Simulation summary

| compound | case | functional | remark | core-level Zn 2p binding-energy shift (relative to its element's mean in the defect-free film) [eV] |
|---|---|---|---|---|
| a-InGaZnO4 at a low density of 5.24 g/cm³ | Zn atom (neighbours O at 1.89, 1.93, 2.16 and 2.24 Å; nearest metal Ga at 2.70 Å; 2.95 Å from the defect) at an O vacancy (charge +2; the missing O was bonded to 1 In, 1 Ga and 1 Zn; nearest metals In at 2.5 Å, Zn at 2.7 Å, Ga at 2.8 Å, Zn at 3.0 Å and In at 3.1 Å) | r2SCAN ΔSCF | not checked against measurements; a learned potential made the glass; without the cell's charged background, about 0.2 eV higher per unit of positive charge | 1.08 |